Simulation summary

With DFT (r2SCAN), we obtain for PtPd₅Ti₆ (Immm, #71) a calculated band gap of 0.00 eV.